Ag2CuSnSe4 (space group I-4)
functional: r2SCAN+rVV10
D(E<sub>F</sub>) with spin-orbit interaction: 0.60 per eV per atom

Co1 Mn2 Na2 S6 (space group C2/m, no. 12)
functional: DFT (r2SCAN)
worst-axis ρ<sub>0λ</sub>: 142 ×10⁻¹⁶ Ω m²
transport spin polarization: 100 %

Tl<sub>3</sub>LiTe<sub>2</sub>Se<sub>6</sub> (space group C2/m)
functional: r2SCAN+rVV10
Bader volume averaged over Li sites: 4.0 Å^3
Bader volume averaged over Tl sites: 28.9 Å^3
Bader volume averaged over Te sites: 22.9 Å^3
Bader volume averaged over Se sites: 30.8 Å^3

Mn2Pd8In (space group C2/m)
functional: DFT (r2SCAN)
absolute value of eQV_zz/h at the indium nucleus: 60.2 MHz
highest zero-field quadrupole resonance frequency of the In nuclei: 9.72 MHz